According to RPBE, Ag(C) Σ11 (113)/[1-10] symmetric tilt grain boundary, fcc Ag host with C at the boundary (solute coverage of one atom per 0.70 nm²) (remark: the same calculation in r2SCAN missed its lab check) has a segregation energy from an interstitial site in bulk Ag (negative if bound) (most stable site) of -0.18 eV.